First-principles data

| compound | system | functional | remark | initial-state Ga 1s core-level binding energy shift relative to the Ga average in the defect-free film [eV] | initial-state Ga 1s core-level binding energy shift relative to the same atom in the defect-free structure [eV] |
|---|---|---|---|---|---|
| amorphous In-Ga mixed oxide with a molar In-to-Ga ratio of 2:1 | Ga atom (bonded to 4 O; 2.93 Å from the defect) at an O vacancy holding two H (charge +2; as one H on metal and a hydroxyl; the missing O was bonded to 3 In and 1 Ga; nearest metals In at 2.1 Å, Ga at 2.1 Å, In at 2.4 Å, In at 2.6 Å and In at 3.3 Å) | r2SCAN | not checked against measurements; a learned potential made the glass; without the cell's charged background, about 0.2 eV higher per unit of positive charge; with the core hole its sign may differ | 0.25 | 0.17 |